Calculated properties

Crystal	Space group	Theory	Electron band mass [mₑ]
CoTa2F12	P-1, no. 2	r2SCAN+U+rVV10	40.00
C14H10O5	C2/c	r2SCAN+rVV10	5.00
C13H10CdFNO5	P-1, no. 2	r2SCAN+rVV10	12.00
Rb4I3Cl	Cmmm, no. 65	r2SCAN+rVV10	0.37